V_O with 2 added H near the a-HfO2/a-SiO2 interface, in the amorphous HfO2, 2.0 Å away from interface 1
functional: HISS
remark: one site in one model; the passivant doesn't stay bonded at the defect; the defect moves or rebonds away from this site; an unsure charge correction; the same calculation in HSE06 missed its lab check
transition level above valence band of amorphous HfO2 (+4/+2): 3.07 eV